DFT results

AgLi2Sb (F-43m, cubic) by r²SCAN+rVV10 → incompressibility 53 GPa
Mn2ScTaO6 (P1) by r²SCAN+U → mass density 5.90 g/cm^3, energy relative to competing phases 12 meV atom⁻¹